| compound | space group | case | functional | remark | result |
|---|---|---|---|---|---|
| surface reaction Ni(TMEDA)Cl2(ads) + AlH(CH3)2(ads) → Ni(TMEDA)Cl(ads) + AlH(CH3)2Cl(ads) on NiAl(110) with Al/Ni termination | - | tmeda: tetramethylethylenediamine | harmonic transition-state theory on RPBE//rev-vdW-DF2 | only an estimate, as no saddle converged; further bonds break past the saddle | log10 of the forward rate constant in s⁻¹ (200 °C, per site at unit coverages) 4.2; log10 of the forward rate constant in s⁻¹ (300 °C, per site at unit coverages) 5.4; log10 of the forward rate constant in s⁻¹ (400 °C, per site at unit coverages) 6.3; log10 of the backward rate constant in s⁻¹ (300 °C, per site at unit coverages) 2.3 |
| boron nitride | No. 216 | C on B's site at the coherent twin boundary on (111), rotational twin, charge state +1 | DFT (r2SCAN) | - | Bader charge of C (on the site nearest the fault plane) 1.08 e; distance from C to its nearest atom (on the site nearest the fault plane) 1.507 Å; Bader charge of C (far from the fault) 1.10 e; distance from C to its nearest atom (far from the fault) 1.506 Å |
| magnesium-substituted bulk Al0.75Sc0.25N in the graphite-like hexagonal phase (sheets held planar, 6.25% of cations substituted, compensated by removing 2.08% of the nitrogen) | - | cell and ions relaxed to zero stress, single Al33Sc12Mg3N47 SQS cell | r²SCAN+rVV10 | - | volume per cation site 21.49 Å³; c/a ratio 1.246 |
| [Cu(C5HF6O2)(H2O)2]⁰(aq) | - | distorted tetrahedral, singlet, ligand bound by 2 carbonyl O; ligand, in any protonation state: hexafluoroacetylacetonate | ωB97M-V/SMD//B3LYP-D4 with no outer waters | - | lowest Wiberg bond order from Cu to the ligand's carbonyl O 0.12; highest Wiberg bond order from Cu to the ligand's carbonyl O 0.13; lowest Wiberg bond order from Cu to water 0.09; highest Wiberg bond order from Cu to water 0.12 |
| a-In-Ga-O (cation ratio In:Ga = 1:5) | - | O atom (neighbours Ga at 1.89 Å (which has 3 O), Ga at 1.91 Å (4 O), Ga at 2.04 Å (5 O); 2.72 Å from the defect) at an O vacancy holding one H (charge 0; as H on metal; the missing O was bonded to 3 Ga; nearest metals Ga at 1.8 Å, Ga at 2.0 Å, Ga at 2.7 Å, Ga at 3.1 Å and Ga at 3.4 Å) | HSE06 on r²SCAN geometries | not checked against measurements; a learned potential made the glass; this form is never the stable one in HSE06 | isotropic ¹⁷O hyperfine coupling -96.0 MHz; principal ¹⁷O hyperfine value (smallest in size) -83.0 MHz; principal ¹⁷O hyperfine value (middle in size) -84.0 MHz; principal ¹⁷O hyperfine value (largest in size) -121 MHz |
| antipolar Pbca Hf0.5Zr0.5O2 (010) slab in vacuum (6 cation layers) | - | indices based on a 10.0 × 5.2 × 5.1 Å unit cell, layered Hf/Zr ordering, 5 adsorbed H2O per face, 51 Å² surface cell | r²SCAN+rVV10 | not checked against measurements; some molecules are loosely bound and turn easily; sensitive to the arrangement of H | effective coordination number in cation layer 1 (counted from the face with the higher vacuum level) 6.9; effective coordination number in cation layer 2 (counted from the face with the higher vacuum level) 6.9; effective coordination number in cation layer 3 (counted from the face with the higher vacuum level) 6.9; effective coordination number in cation layer 4 (counted from the face with the higher vacuum level) 6.9; effective coordination number in cation layer 5 (counted from the face with the higher vacuum level) 6.9; effective coordination number in cation layer 6 (counted from the face with the higher vacuum level) 6.9 |
| HfNiGe | Pnma | r2SCAN structure, axes b < a < c | r²SCAN + Boltzmann transport with a constant mean free path | not checked against measurements | transverse orbital magnetoresistance Δρ/ρ (averaged over three axes, with field times mean free path at 100 T nm) 3.7 %; transverse orbital magnetoresistance Δρ/ρ (averaged over three axes, with field times mean free path at 1000 T nm) 120 %; longitudinal orbital magnetoresistance Δρ/ρ (averaged over three axes, with field times mean free path at 100 T nm) 0.83 %; longitudinal orbital magnetoresistance Δρ/ρ (averaged over three axes, with field times mean free path at 1000 T nm) 12 % |
| the first transition state in the aqueous oxidation of the Si-H bond of SiH(GeH3)2-H (a cluster model of SiGe) by HO2⁻ | - | 3 further explicit waters, etchant at 1 mol/L, multistep oxidation; at this point: Si-O forms | ωB97M-V/SMD//B3LYP-D4 | - | Si-H Wiberg bond order (bond to the leaving group) 0.94; intrinsic atomic orbital charge on the central Si 0.37 e; intrinsic atomic orbital charge on the leaving H -0.14 e; Si-O Wiberg bond order (forming bond) 0.17 |
| Ga4Ca | No. 139 | structure optimized with r2SCAN | r²SCAN + spin-orbit coupling | - | ballistic conductance per area (across the (001) plane) 0.192 ×10¹⁵ S/m²; ballistic conductance per area (across the (100) plane) 0.421 ×10¹⁵ S/m²; ballistic conductance per area (across the (110) plane) 0.402 ×10¹⁵ S/m²; ballistic conductance per area (across the (101) plane) 0.395 ×10¹⁵ S/m²; ballistic conductance per area (across the (111) plane) 0.389 ×10¹⁵ S/m² |
| zinc blende Zn0.67Mg0.33O doped with 16.7% Be on the cation sites | - | cell and ions relaxed to zero stress, single Zn24Mg16Be8O48 SQS cell | HSE06 on r²SCAN+rVV10 geometries | not checked against measurements | energy relative to the wurtzite phase 30.3 meV per formula unit |
| single Ru adatom on the Cu_0.75W_0.25 top layer of Cu(111) | - | - | DFT (PBEsol) | the same calculation in r2SCAN+rVV10 missed its lab check on metal adatoms; the added element's arrangement is assumed; one such structure, met by chance | adsorption energy from the free atom, once it has entered or rearranged the surface -7.393 eV |
| monoclinic hafnium oxide | No. 14 | complex formed by Sc substituting for Hf and H in an interstitial position (Sc_Hf–H_i), charge 0, C1 symmetry, local vibrational mode: the highest of 3, mainly a stretch of O-H | DFT (r2SCAN) | rough, as the stretch pulls hard on its neighbours | isotope shift of the harmonic wavenumber (D in place of the defect's H) -912.4 cm-1; harmonic H/D wavenumber ratio (D in place of the defect's H) 1.374; isotope shift of the harmonic wavenumber (¹⁸O in place of ¹⁶O at an O 0.98 Å from the defect's H) -10.7 cm-1 |
| rutile TiO2 with 1 Nd for Ti and 1 Ta for Ti in 8 formula units | - | lowest arrangement found, stress-free, space group P1 | DFT (PBEsol) | not checked against measurements; functionals give different forms of the rutile cell | lowest zone-center optical phonon (24-atom cell, no LO-TO splitting) 60 cm-1; highest zone-center optical phonon (24-atom cell, no LO-TO splitting) 866 cm-1 |
| TaCl5 adsorbed on Si(100)-(2×1) with one OH and one H per dimer, all OH on the same side of the row | - | intact molecule, surface coverage 0.85 nm^-2 | r²SCAN+rVV10 | - | shortest bond from adsorbate Ta to surface O 2.16 Å; shortest hydrogen bond (O-H···Cl, from the surface's H to the acceptor) 2.37 Å; largest change in Ta-Cl bond length on adsorption 0.081 Å |
| amorphous-phase InGaZnO4 | - | 24 Ga atoms, melt-quench model no. 4, without defects | DFT (r2SCAN) | not checked against measurements; a learned potential made the glass | mean initial-state Ga 1s binding-energy shift (of the 17 bonded to 4 O, relative to the mean of all) 0.01 eV; mean initial-state Ga 1s binding-energy shift (of the 5 bonded to 5 O, relative to the mean of all) 0.11 eV |
| gas-phase formation of MoO2(SiH3)Br and SiH3Br from MoO2Br2 and Si2H6 by silylation | - | - | ωB97X-D3(BJ) | a species has a lower, rearranged form | Mo-Si distance (new bond in the first product) 2.55 Å; Mo-Si Mayer bond order (new bond in the first product) 0.94; Hirshfeld charge on the Mo in the first product 0.75 e |
| loss of one H atom from adsorbed CH2C(C)CH to the Ru(10-15) surface, leaving CH2C(C)C* and H* | - | - | rev-vdW-DF2 | - | C-H distance in the transition state (breaking bond) 1.65 Å; magnitude of the transition state's imaginary frequency (rigid slab) 807 cm-1; net Bader charge on the adsorbate in the transition state -1.12 e; zero-point correction to the forward barrier -0.16 eV |
| Ir(111) slab with a single As-for-Ir substitution at 4.4 Å depth | - | - | RPBE on rescaled rev-vdW-DF2 geometries | the same calculation in rev-vdW-DF2 missed its lab check on pure metals | substitution energy (As taken from gaseous AsH3 minus 3/2 H2, Ir returned to solid Ir) 1.19 eV |
| amorphous multicomponent oxide with In, Ga and Zn cations in a mole ratio of 3:2:1 | - | O atom (neighbours Ga at 1.86 Å (which has 4 O), In at 2.12 Å (4 O), In at 2.44 Å (6 O), In at 2.49 Å (6 O); 2.95 Å from the defect) at an O vacancy (charge +1; the missing O was bonded to 3 In and 1 Ga; nearest metals Ga at 1.5 Å, In at 1.9 Å, In at 2.3 Å, In at 2.9 Å and Ga at 3.7 Å) | HSE06 on r²SCAN geometries | a learned potential made the glass; this form is never the stable one in HSE06 | net s spin on the atom (in its PAW sphere) 0.005 electrons; net p spin on the atom (in its PAW sphere) 0.081 electrons |
| β-Si3N4 | P63/m | B on Si's site next to C on Si's site, charge +1, spin 1, about Cs symmetry, nucleus: B with 4 N at 1.55 to 1.61 Å, part of the defect, 1.61 Å from the atom with the most spin | r²SCAN on HSE06 geometries | - | quadrupole coupling eQVzz/h of ¹¹B 0.92 MHz; net spin on the atom (in its Voronoi cell) -0.025 electrons |
| the gas-phase reaction Te(NEt2)2 → Te(NEt2) + NEt2 | - | - | a collision-limit estimate on CCSD(T)//PBE0-D3(BJ) | not checked against measurements | log10 of an upper bound on the high-pressure rate constant in s⁻¹ (200 °C) 0.8; log10 of an upper bound on the high-pressure rate constant in s⁻¹ (300 °C) 4.2; log10 of an upper bound on the high-pressure rate constant in s⁻¹ (400 °C) 6.6 |
| gaseous PdMe2(PMe3)2 | - | - | PBE0-D3(BJ) | - | dipole moment 5.38 D; HOMO energy -5.55 eV; theoretical HOMO-LUMO gap 5.15 eV; zero-point energy 793.1 kJ/mol; standard entropy at 298 K 590 J/(mol K); harmonic wavenumber of the strongest infrared band 958 cm-1 |
| clean Si(001)-2x1 surface whose first and second atomic layers are Ge | - | neutral Sb atom on Si's site, 2.36 nm² supercell | HSE06-D3(BJ)//r²SCAN+rVV10 | r2SCAN+rVV10 missed its lab check; includes a rearrangement of the surface; its electronic state is in doubt; may include the trapping of the dopant's carrier | segregation energy from the ninth atomic layer to the third atomic layer (under a dimer row) (negative if favourable) -0.45 eV |
| bare W(110) | - | reaction [C2H3O2]* + MoO2Cl2 → Cl* + [C2H3O2]MoO2Cl* at a full inhibitor layer of acetic acid (bound by AcOH → C2H3O2* + ½ H2; 7.4 per nm²), less one molecule per cell,, 1.48 nm² cell, gas at 10 Pa | transition-state theory on r²SCAN+rVV10 | not checked against measurements; from a constrained structure, not a true saddle; with estimated vibrations | Arrhenius activation energy of the reaction from the adsorbed state (400 °C) 1.54 eV; log10 of the prefactor of the reaction from the adsorbed state in s⁻¹ (400 °C) 13.2; log10 of the rate constant of the reaction from the adsorbed state in s⁻¹ (400 °C) 1.7; log10 of the reverse rate constant in s⁻¹ (400 °C) 11.1; log10 of the forward rate per site in s⁻¹, ignoring the reverse reaction (400 °C) -1.1 |
| gaseous RuI2(CO)4 | - | name: tetracarbonyldiiodoruthenium | ωB97X-D3(BJ) | - | zero-point energy 0.986 eV |
| silicon carbide | No. 186 | As on Si's site at the double Shockley stacking fault (6,2) on (0001), polytype 4H, Zhdanov numbers along the outward normal of the Si face, net charge +1 | r²SCAN (VASP) | - | Bader charge of As (on the site nearest the fault plane) 1.3 e; shortest As-C distance (on the site nearest the fault plane) 1.928 Å; displacement of As off its site (on the site nearest the fault plane) 0.00 Å; Bader charge of As (far from the fault) 1.3 e; shortest As-C distance (far from the fault) 1.923 Å; displacement of As off its site (far from the fault) 0.01 Å |
| adsorbed NH3 on Rh(111) with preadsorbed N at 6.0 atoms/nm² | - | supercell area of 1.01 nm² | rev-vdW-DF2 | this method missed its lab check on clean surfaces; the layer has a lower arrangement that the search missed | adsorption energy (negative if bound) -1.39 eV; change in adsorption energy from the clean surface (positive if weaker) -0.26 eV |
| isolated O adatom on an unsupported 1T-PtS2 monolayer | - | - | hybrid DFT (HSE06) | such sites, shapes and spins missed their lab check | height of the O atom above the sheet's outer atomic plane (charge 0) 1.36 Å; Bader charge of the O atom (charge 0) -1.25 e; net spin moment (charge -1) 1 μB; distance from the O atom to its nearest neighbour, S (charge -1) 1.46 Å; height of the O atom above the sheet's outer atomic plane (charge -1) 1.41 Å; Bader charge of the O atom (charge -1) -1.26 e |
| zinc-blende Ge0.5Si0.5 | - | Nb substituting for Ge (Nb_Ge), off-center niobium in the +1 charge state, ordered host model | hybrid DFT (HSE06) | from a small supercell, whose images affect the defect strongly | distance from Nb to Si (the 3 nearest Si among the neighbors of Nb and of its starting site) 2.46 Å; stretching force constant between Nb and Si (the 3 nearest Si among the neighbors of Nb and of its starting site) 10.3 eV/Å²; distance from Nb to Si (the 4th nearest Si among the neighbors of Nb and of its starting site) 2.79 Å; stretching force constant between Nb and Si (the 4th nearest Si among the neighbors of Nb and of its starting site) 2.9 eV/Å² |
| the gas-phase reaction Mo(NMe2)4 + H2O → Mo(NMe2)3(OH) + HNMe2 | - | - | ωB97M(2)//PBE0-D3(BJ) | not checked against measurements | reaction enthalpy at 298 K -2.9 kJ/mol |
| amorphous multicomponent oxide with In, Ga and Zn cations in a mole ratio of 2:2:1 | - | O atom (bonded to 3 In and 1 Ga; 3.41 Å from the defect) at interstitial H (charge -1; as H on metal; nearest metals In at 1.9 Å, In at 1.9 Å, Zn at 3.0 Å, Ga at 3.3 Å and In at 3.4 Å) | LAK on r²SCAN geometries | such values missed their lab check; a learned potential made the glass; usually not the lowest form at this charge | quadrupole coupling C_Q of ¹⁷O 3.51 MHz |
| isolated system of one neutral tellurium atom and one neutral bismuth atom | - | lowest-lying state found, measured from the free-atom dissociation limit | scalar-relativistic ωB97M-V | not checked against measurements | interaction energy (0.9 Å apart) 605.8 eV; interaction energy (1 Å apart) 385.6 eV; interaction energy (1.1 Å apart) 248.0 eV |